Simulation summary

According to r2SCAN+rVV10, Ca3InP in C2/m has an imaginary dielectric function ε2 (interband only) at 0.5 eV of 7.4, an imaginary dielectric function ε2 (interband only) at 0.75 eV of 10, an imaginary dielectric function ε2 (interband only) at 1 eV of 8.0, an imaginary dielectric function ε2 (interband only) at 1.25 eV of 9.7, an imaginary dielectric function ε2 (interband only) at 1.5 eV of 12 and an imaginary dielectric function ε2 (interband only) at 2 eV of 14.